Calculated properties

crystal  case  theory  remark  result
bare NiSi(010), in the setting Pnma, whose b is the shortest axis  surface Si atom (bonded to 4 Ni and Si, and to F of the adsorbate; 0.1 Å above the adsorbate-free surface's top heavy atom) beside adsorbed atomic F, coverage 0.89 per nm²  RPBE ΔSCF on r2SCAN+rVV10 geometries  its lab check passed, but had no case like this; the thin slab distorts; the surface is metastable, as it has a lower form  Si 2p3/2 core-level binding energy (CLBE, Fermi-level reference, aligned to one measured peak) 100.11 eV; silicon 2p3/2 core-electron binding energy shift (ΔCEBE) from the same level in the substrate 0.43 eV
Si(100)-(2×1) with every dimer capped by one OH and one H, the OH groups aligned on one side of the row  -  r2SCAN ΔSCF on r2SCAN+rVV10 geometries  -  binding energy E_b of the 2p3/2 level of interior silicon approximately 6 Å deep (with respect to the vacuum level, aligned to one measured peak) 103.57 eV
bare W(110)  Si atom (in SiH; bonded to H, and to 3 W of the surface; one of 2 alike) of reacted Si2H6 (split into 2 × SiH3 (on W)), coverage 0.88 per nm²  r2SCAN ΔSCF on r2SCAN+rVV10 geometries  its lab check passed, but had no case like this; other products may be lower  Si 2p3/2 core-level binding energy (CLBE, Fermi-level reference, aligned to one measured peak) 99.77 eV
α-quartz SiO2(10-10) with 7.6 vicinal silanols per nm²  surface Si atom (bonded to 4 O; 1.3 Å below the surface's top heavy atom; one of 10 alike)  PBEsol ΔSCF on r2SCAN+rVV10 geometries  its lab check passed, but had no case like this  E_B(Si 2p3/2) (E_vac = 0, calibrated to one experimental line) 108.54 eV; silicon 2p3/2 core-electron binding energy shift (ΔCEBE) from the same level in the substrate 0.01 eV
β-Si3N4 (0001) surface without adsorbates  surface Si atom (bonded to 3 N, and to Cl of the adsorbate; 0.2 Å below the adsorbate-free surface's top heavy atom) beside reacted SiH2Cl2 (split into ClH2Si (on N and Si) and Cl (on Si)), 0.67 nm⁻² coverage  HSE06 ΔSCF on r2SCAN+rVV10 geometries  its lab check passed, but had no case like this; the surface is metastable, as it has a lower form; other products may be lower  Si 2p3/2 binding energy (referenced to the vacuum level of the adsorbate-free surface, calibrated to one measured line) 107.99 eV; silicon 2p3/2 core-electron binding energy shift (ΔCEBE) from the same level in the substrate 1.18 eV
non-crystalline Al2O3 carrying 7.2 fluorine atoms per nm² of surface  Si atom (bonded to H and 3 N) of intact adsorbed SiH(NMe2)3, 0.90 nm⁻² coverage  r2SCAN ΔSCF on r2SCAN+rVV10 geometries  its lab check passed, but had no case like this; one small patch, and a learned potential made the glass; the surface is metastable, as it has a lower form  Si 2p3/2 binding energy (referenced to the vacuum level of the adsorbate-free surface, calibrated to one measured line) 107.67 eV
Si0.5Ge0.5(100), with OH on each dimer's Si and H on its Ge, on alternate sides of the row  -  PBEsol ΔSCF on r2SCAN+rVV10 geometries  one random arrangement of the alloy  binding energy E_b of the 2p3/2 level of interior silicon approximately 6 Å deep (with respect to the vacuum level, aligned to one measured peak) 103.76 eV
Co(0001) (clean surface)  Si atom (bonded to N and 3 C) of intact adsorbed SiMe3(NMe2), 1.19 nm⁻² coverage  RPBE ΔSCF on r2SCAN+rVV10 geometries  its lab check passed, but had no case like this; the hole is probably overscreened in this small cell  Si 2p3/2 core-level binding energy (CLBE, Fermi-level reference, aligned to one measured peak) 101.06 eV
CoSi2(111) without adsorbates, its outer trilayer consisting of one Co plane between two Si planes  surface Si atom (bonded to 3 Co and 2 Si, and to Cl of the adsorbate; level with the adsorbate-free surface's top heavy atom) beside reacted InCl3 (split into Cl2In (on Co and Si) and Cl (on Co and Si)), 0.91 nm⁻² coverage  RPBE ΔSCF on r2SCAN+rVV10 geometries  its lab check passed, but had no case like this; other products may be lower  Si 2p3/2 core-level binding energy (CLBE, Fermi-level reference, aligned to one measured peak) 99.73 eV; silicon 2p3/2 core-electron binding energy shift (ΔCEBE) from the same level in the substrate 0.24 eV
gaseous (diethylamino)silane (SiH3(NEt2))  Si atom (bonded to 3 H and N), isolated gas-phase molecule  PBEsol ΔSCF on r2SCAN+rVV10 geometries  -  E_B(Si 2p3/2) (E_vac = 0, calibrated to one experimental line) 106.52 eV; shift in Si 2p3/2 core ionisation energy relative to silicon attached to 4 H in SiH4 gas -0.58 eV
TaN(100) (cubic, clean, distorted)  Si atom (in SiH3; bonded to 3 H, and to 2 Ta of the surface; one of 2 alike) of reacted Si2H6 (split into 2 × SiH3 (on Ta)), 0.65 nm⁻² coverage  r2SCAN ΔSCF on r2SCAN+rVV10 geometries  its lab check passed, but had no case like this; the thin slab distorts; the surface is metastable, as it has a lower form; the slab is probably too thin, so it may be 0.4 eV off; other products may be lower  Si 2p3/2 core-level binding energy (CLBE, Fermi-level reference, aligned to one measured peak) 100.15 eV
Ru(0001) (clean surface)  Si atom (in ClSi; bonded to Cl, and to 3 Ru of the surface) of reacted Si2Cl6 (split into ClSi (on Ru), 3 × Cl (on Ru) and Cl2Si (on Ru)), 0.99 nm⁻² coverage  RPBE ΔSCF on r2SCAN+rVV10 geometries  its lab check passed, but had no case like this; other products may be lower  Si 2p3/2 core-level binding energy (CLBE, Fermi-level reference, aligned to one measured peak) 99.86 eV